Compound  Space group  System  Method  Density of states within about 0.4 eV of the Fermi level [states/eV per atom]
In6S2Se3  C2/m, monoclinic  V_{S}⁰ center, supercell size: 33 atoms  r²SCAN  0.195
S7TaTeW3  P3m1, trigonal  Br_{S} center (site 4 of 7), substitution level 1/28  HSE06+D3(BJ)  0.207
Al5NbTi2  I4/mmm, tetragonal  -  mBEEF  0.534
Al2GaNi3Zn  C2/m, monoclinic  -  BLYP  0.474
α-molybdenum diboride  -  Nb_{Mo} center, 25% Nb-doped  DFT-LDA  0.448
gamma-MoC  P-6m2  N substituting for C, 1 in 18  HSE  0.146
Zr5Pb3  P63/mcm  neutral Pb-on-Zr antisite (5-fold site), 32-atom cell  GGA-PBEsol  0.742
In3AlN3As  Pm  Te substituting for As, 1 in 4  HSE  0.088